We ran DFT (PBEsol) on YMg2Sr in P4/mmm, No. 123 and found that its C13 is 23.70 GPa, its C33 is 41.48 GPa, its C44 is 25.37 GPa and its Voigt-Reuss-Hill Poisson ratio ν_VRH is 0.269.
When Al2GaSc2N5 in R-3m, No. 166 is calculated with DFT (PBEsol), the C13 is 95.44 GPa, the C33 is 503.4 GPa, the C44 is 121.2 GPa and the Voigt-Reuss-Hill Poisson ratio ν_VRH is 0.243.